Computed values

When LaO3Y [R-3] (R-3 site ordering, fraction of unlike pairs = 56%) is calculated with hybrid DFT (HSE06), the density is 5.791 g/cm³, the mean distance to the nearest neighbour is 2.263 Å, the lattice constant a is 5.974 Å and the lattice constant c is 30.70 Å.